DFT results

Compound & System & Functional & Remark & Result \\
\hline
amorphous InGaZnO₄ (a-InGaZnO₄) & O atom (bonded to 1 In and 2 Ga at 1.89 to 2.08 Å), non-defective cell, melt-quench realization 2 & LAK on r²SCAN geometries & such values missed their lab check; a learned potential made the glass & ¹⁷O QCC (C_Q) 4.85 MHz \\
amorphous In-Ga-Zn-O (In:Ga:Zn = 2:1:1) & O atom (bonded to 1 In, 1 Ga and 1 Zn at 1.81 to 2.13 Å), non-defective cell, melt-quench realization 6 & HSE06 on r²SCAN geometries & such values missed their lab check; a learned potential made the glass & ¹⁷O QCC (C_Q) 4.23 MHz \\
amorphous In-Ga-Zn-O (In:Ga:Zn = 10:1:1) & O atom (bonded to 3 In; 3.04 Å from the defect) at an O vacancy holding two H (charge +2; as one H on metal and a hydroxyl; the missing O was bonded to 3 In and 1 Zn; nearest metals In at 1.9 Å, In at 2.3 Å, Zn at 2.6 Å, In at 2.8 Å and In at 3.4 Å) & LAK on r²SCAN geometries & such values missed their lab check; a learned potential made the glass & ¹⁷O QCC (C_Q) 3.40 MHz \\
amorphous In-Ga-Zn-O (In:Ga:Zn = 2:1:3) & O atom (bonded to 1 In, 1 Ga and 2 Zn at 1.90 to 2.38 Å), non-defective cell, melt-quench realization 2 & r²SCAN & such values missed their lab check; a learned potential made the glass & ¹⁷O QCC (C_Q) -2.92 MHz; EFG asymmetry parameter η 0.60 \\
amorphous In-Ga-Zn oxide (In:Ga:Zn = 3:2:1) & O atom (bonded to 2 Ga and 1 Zn at 1.79 to 1.95 Å), defect-free, quenched sample 1 & LAK on r²SCAN geometries & such values missed their lab check; a learned potential made the glass & ¹⁷O QCC (C_Q) 3.79 MHz \\
amorphous oxide of Ga and Zn in the atomic ratio 5:1 & O atom (bonded to 3 Ga; 3.16 Å from the defect) at interstitial H (charge -1; as H on metal; nearest metals Ga at 1.7 Å, Ga at 2.0 Å, Ga at 2.5 Å, Zn at 2.9 Å and Ga at 3.1 Å) & LAK on r²SCAN geometries & such values missed their lab check; a learned potential made the glass; usually not the lowest form at this charge & ¹⁷O QCC (C_Q) 4.39 MHz \\
amorphous In-Ga-Zn-O (In:Ga:Zn = 3:1:2) & O atom (bonded to 2 In, 1 Ga and 1 Zn; 3.83 Å from the defect) at an O vacancy holding one H (charge +1; as H on metal; the missing O was bonded to 1 In and 3 Zn; nearest metals Zn at 2.0 Å, In at 2.1 Å, Zn at 2.4 Å, Zn at 2.5 Å and Zn at 3.4 Å) & HSE06 on r²SCAN geometries & such values missed their lab check; a learned potential made the glass & ¹⁷O QCC (C_Q) 3.20 MHz \\
amorphous In-Ga-Zn-O (In:Ga:Zn = 4:2:3) & O atom (bonded to 1 Ga and 2 Zn; 3.46 Å from the defect) at interstitial H (charge -1; as a hydroxyl; nearest metals Zn at 2.4 Å, Ga at 2.5 Å, Zn at 3.0 Å, In at 3.2 Å and Ga at 3.3 Å) & HSE06 on r²SCAN geometries & such values missed their lab check; a learned potential made the glass; it may ionize in a larger cell; metals trap two of the electrons, and in HSE06 such forms are almost never as stable as charge +1; includes a lasting rearrangement of the glass; the sign means little, as η is near 1 & ¹⁷O QCC (C_Q) 5.40 MHz \\
amorphous In-Ga-Zn-O (In:Ga:Zn = 1:2:1) & O atom (bonded to 1 Ga and 2 Zn; 2.84 Å from the defect) at an O vacancy (charge 0; the missing O was bonded to 3 Ga; nearest metals Ga at 1.5 Å, Ga at 1.7 Å, Ga at 2.6 Å, Ga at 3.4 Å and Zn at 3.4 Å) & HSE06 on r²SCAN geometries & such values missed their lab check; a learned potential made the glass; the sign means little, as η is near 1 & ¹⁷O QCC (C_Q) 4.58 MHz \\